Computed values

Crystal & Symmetry & System & Theory & Remark & Surface energy [J/m²] \\
\hline
Na₃As & P6₃/mmc & (0001) surface plane & r²SCAN+rVV10 & - & 0.41 \\
Ti₂MoFe & Fm3̄m & (210) surface plane & DFT (r2SCAN) & - & 2.42 \\
La₂AlIrO₆ & P2₁/c & (100) surface plane & DFT-PBEsol & - & 1.57 \\
ZrCoGa₂ & I4mm & (100) surface plane & DFT (r2SCAN) & - & 1.76 \\
Sr₂La₃In₂TaO₁₂ & P2₁/c & (110) surface plane & DFT (r2SCAN) & - & 1.07 \\
La8PtUTa6O32 & P1 & (001) surface & DFT (r2SCAN) & - & 1.05 \\
Y2ThSiON4 & Fmm2 & (001) surface & DFT (r2SCAN) & may be polar & 1.77 \\
Ba₅BeB₂N₆ & I4/mmm & (100) surface plane & r²SCAN+rVV10 & - & 0.75 \\